DFT results

## TaNbO₅ (No. 8)
r²SCAN+rVV10 results
average volume per atom: 13.8 Å³ per atom